First-principles data

## a-In–Ga–Zn–O with cation ratio In:Ga:Zn = 1:1:2, 11 O atoms (those within 4 Å of the defect) at an O vacancy (charge +2; the missing O was bonded to 1 Ga and 2 Zn; nearest metals Zn at 1.9 Å, Zn at 2.1 Å, Ga at 2.6 Å, Ga at 3.1 Å and Zn at 3.2 Å)
r2SCAN results
remark: not checked against measurements; a learned potential made the glass; without the cell's charged background, about 0.2 eV higher per unit of positive charge
average defect-induced change in the initial-state O 1s binding energy of the same atoms: 0.28 eV

## amorphous Al2O3 with 7.2 OH per nm², reaction OH* + phenol → OPh* + H2O, 1.11 nm² cell
ωB97M-V//r2SCAN+rVV10 results
remark: r2SCAN+rVV10 missed its lab check on barriers; includes a surface proton's move; one patch of a glass that a learned potential made; the slab has a lower form
barrier height measured from the adsorbed state: 0.87 eV

## ZrO$_2$(-111) (monoclinic phase, bare surface), reaction Zr* + Hacnac(g) → Zr(acnac)* + H* (on O) (acnac = 4-iminopent-2-en-2-olate) at a top Zr atom (originally bonded to 6 O), 1.33 nm² surface cell
ωB97M-V//r2SCAN+rVV10 results
remark: not checked against measurements
ligand-uptake reaction energy: -2.55 eV

## anatase TiO2 with 1 La for Ti and 1 Sb for Ti in 8 formula units, lowest arrangement found, stress-free, space group P1, the ideal anatase cell's axes a ≤ b
PBEsol on r2SCAN+rVV10 geometries results
remark: not checked against measurements
average a-axis dynamical effective charge of antimony: 5.67 e
mean antimony dynamical effective charge along the b axis: 5.88 e
mean Born effective charge Z*$_{cc}$ of Sb: 5.09 e
average a-axis dynamical effective charge of oxygen: -2.81 e
mean oxygen dynamical effective charge along the b axis: -2.80 e
mean Born effective charge Z*$_{cc}$ of O: -2.52 e